{"compound": "Pd2Ni2Si3Ge", "space_group": "No. 6", "method": "PET-OMat-S (machine-learned potential)", "formation energy per atom [eV atom⁻¹]": -0.42}
{"compound": "Al2GeSiO7", "space_group": "Cm", "method": "SevenNet-l3i5 (machine-learned potential)", "lowest optical-branch frequency at the BZ center (negative for an imaginary mode) [cm⁻¹]": -40.54}
{"compound": "zinc-blende BiGa", "space_group": "No. 216", "method": "DFT-PBE", "unit cell dimension a [angstrom]": 6.452, "crystal density [g/cc]": 6.891, "average nearest-neighbor distance [angstrom]": 2.794, "d_min(Bi–first shell) [angstrom]": 2.794, "maximum first-shell bond length around bismuth [angstrom]": 2.794}
{"compound": "NbScO4", "space_group": "No. 115", "method": "DFT-PBE", "hole effective mass (harmonic mean over directions) [m_e]": 1.414}